Task: estimate the r2SCAN meta-GGA result for an O atom (bonded to 1 Ga and 2 Zn at 1.80 to 1.93 Å) in amorphous Ga-Zn oxide (Ga:Zn = 1:1) (defect-free, quenched sample 5) (remark: such values missed their lab check; a learned potential made the glass).
Answer: ¹⁷O quadrupolar coupling constant C_Q 5.46 MHz and quadrupole asymmetry parameter η 0.25

Task: estimate the HSE06 on r2SCAN geometries result for an O atom (bonded to 4 In; 2.87 Å from the defect) at an O vacancy (charge 0; the missing O was bonded to 2 In, 1 Ga and 1 Zn; nearest metals Zn at 1.6 Å, Ga at 1.7 Å, In at 2.4 Å, In at 2.6 Å and In at 3.5 Å) in a-InGaZnO (In:Ga:Zn = 2:3:1) (remark: such values missed their lab check; a learned potential made the glass).
Answer: ¹⁷O quadrupolar coupling constant C_Q -1.36 MHz

Q: What does HSE06 on r2SCAN geometries give for an O atom (bonded to 1 Ga and 2 Zn; 1.81 Å from the defect) at interstitial H (charge +1; as a hydroxyl; nearest metals Zn at 2.4 Å, Ga at 2.5 Å, In at 2.7 Å, Zn at 2.8 Å and Zn at 2.9 Å) in a-InGaZnO (In:Ga:Zn = 1:2:1) (remark: such values missed their lab check; a learned potential made the glass; the sign means little, as η is near 1)?
A: The ¹⁷O quadrupolar coupling constant C_Q is 2.88 MHz.

Q: What does HSE06 on r2SCAN geometries give for an O atom (bonded to 3 Ga; 3.24 Å from the defect) at an O vacancy holding one H (charge -1; as H on metal; the missing O was bonded to 2 Ga and 2 Zn; nearest metals Ga at 1.6 Å, Ga at 2.1 Å, Zn at 2.4 Å, Zn at 3.3 Å and Zn at 3.4 Å) in amorphous gallium-zinc oxide (2:1 Ga:Zn) (remark: such values missed their lab check; a learned potential made the glass; metals trap two of the electrons; includes a lasting rearrangement of the glass)?
A: The ¹⁷O quadrupolar coupling constant C_Q is 6.43 MHz.

Task: estimate the r2SCAN meta-GGA result for an O atom (bonded to 1 In, 1 Ga and 2 Zn at 1.87 to 2.10 Å) in a-InGaZnO (In:Ga:Zn = 3:2:1) (pristine, quenched model 8) (remark: such values missed their lab check; a learned potential made the glass).
Answer: ¹⁷O quadrupolar coupling constant C_Q 1.40 MHz and quadrupole asymmetry parameter η 0.78

Task: estimate the LAK on r2SCAN geometries result for an O atom (bonded to 2 Ga and 2 Zn; 2.94 Å from the defect) at an O vacancy (charge 0; the missing O was bonded to 1 In, 2 Ga and 1 Zn; nearest metals Ga at 1.5 Å, Zn at 1.8 Å, In at 2.3 Å, Ga at 2.8 Å and Zn at 3.1 Å) in a-InGaZnO (In:Ga:Zn = 1:4:1) (remark: such values missed their lab check; a learned potential made the glass).
Answer: ¹⁷O quadrupolar coupling constant C_Q 4.36 MHz

Q: What does LAK on r2SCAN geometries give for an O atom (of a hydroxyl; neighbours Ga at 2.08 Å (which has 6 O), Zn at 2.08 Å (3 O), Ga at 2.18 Å (5 O); H at 0.997 Å; 1.0 Å from the defect) at interstitial H (charge -1; as a hydroxyl; nearest metals Zn at 2.2 Å, Ga at 2.6 Å, Ga at 2.7 Å, Ga at 2.8 Å and Ga at 2.9 Å) in amorphous gallium-zinc oxide (5:1 Ga:Zn) (remark: such values missed their lab check; a learned potential made the glass; metals trap two of the electrons; includes a lasting rearrangement of the glass)?
A: The ¹⁷O quadrupolar coupling constant C_Q is -4.59 MHz and the quadrupole asymmetry parameter η is 0.30.

Q: What does LAK on r2SCAN geometries give for an O atom (of a hydroxyl; neighbours In at 2.09 Å (which has 5 O), In at 2.16 Å (6 O); H at 0.986 Å; 0.99 Å from the defect) at interstitial H (charge +1; as a hydroxyl; nearest metals Ga at 2.4 Å, In at 2.5 Å, In at 2.5 Å, Zn at 2.7 Å and Ga at 2.9 Å) in a-InGaZnO (In:Ga:Zn = 1:3:2) (remark: such values missed their lab check; a learned potential made the glass)?
A: The ¹⁷O quadrupolar coupling constant C_Q is 6.65 MHz and the quadrupole asymmetry parameter η is 0.46.